compound	space group	system	expt.	theory	remark	result
antiperovskite Sr3PbO	Pm-3m	+1% biaxial strain in the (110) plane	-	vdW-DF2	-	energy relative to the unstrained structure 1.521 meV atom⁻¹; average in-plane stress (tensile positive) 0.885 GPa
TaNi6Sn	P4/mmm	+2% biaxial strain in the (110) plane	-	r²SCAN	-	strain perpendicular to the (110) plane -1.333 %
cubic Cu3N	-	(001) biaxial strain, ε_∥ = +2.25%, ε_⊥ = 0	Cu3N (Pm-3m): smallest direct gap = 2.21 eV (film, deposited in pure N2 at 3.5 Pa, Tauc plot)	HISS	-	calculated smallest direct gap 2.144 eV; energy relative to the unstrained structure 12.45 meV atom⁻¹; average in-plane stress (tensile positive) 6.019 GPa
GaTaO4	Cmmm	-	-	rMGGAC	-	hole effective mass (harmonic mean over directions) 1.736 m0
BeCd2Te3 (beryllium cadmium telluride)	P3m1, no. 156	biaxially strained by -1.2% in the (0001) plane	-	DD-r2SCANH+SOC	-	calculated electronic band gap 1.88 eV
YSc2InN4 (yttrium scandium indium nitride)	P4mm, no. 99	biaxially strained by +2.25% in the (001) plane	-	PET-OMAD-S+D3(BJ) (machine-learned potential)	-	energy relative to the unstrained structure 13.93 meV atom⁻¹; average in-plane stress (tensile positive) 7.743 GPa
ordered Bi2Te2Se0.5S0.5	P2/m, no. 10	using the Sn4Te4SeS cell parameters	-	DFT-LDA	-	wavenumber of the lowest-lying optical phonon at the Brillouin zone centre (negative if imaginary) 48.41 cm-1
WRuAl intermetallic	I4mm, no. 107	-	-	HSE	-	density of states within about 0.2 eV of the Fermi energy 0.362 states/eV per atom; mean magnitude of the group velocity on the Fermi surface 5.973 10⁵ m/s
ordered Mg0.5Cd0.5Se0.25Te0.75	Amm2, no. 38	-	-	r²SCAN	-	calculated smallest direct gap 1.706 eV
Ge2Sn4Se5Te	P3m1, no. 156	biaxially strained by -1% in the (11-20) plane	-	HSE12	-	calculated electronic band gap 0.47 eV
BaLuO6I	P312, no. 149	-	-	GGA-PBEsol	without LO-TO splitting	highest Γ-point phonon frequency 668 cm-1
TaVN	P31m	-	-	MACE-MPA-0 (machine-learned potential)	-	wavenumber of the lowest-lying optical phonon at the Brillouin zone centre (negative if imaginary) 96.96 cm-1
La4Lu2O9 (lanthanum lutetium oxide)	P3m1, no. 156	-	-	r²SCAN	-	ΔE_f -3.67 eV per atom
ScZr2	I4/mmm	-	-	WC	-	density of states within about 0.2 eV of the Fermi energy 1.639 states/eV per atom
Al4P3Sb	I-42m	-	-	r²SCAN	-	ΔE_f -0.58 eV per atom
RbCsMgBrCl3	I4mm, no. 107	biaxially strained by +3% in the (001) plane	-	HSE	-	cell length a 5.240 Å; c lattice constant 16.99 Å; density 3.054 g/cm^3; mean nearest-neighbour (NN) spacing 2.827 Å; shortest bond length from Mg to its first coordination sphere 2.438 Å; longest Mg–X distance (X = first-shell neighbor) 2.649 Å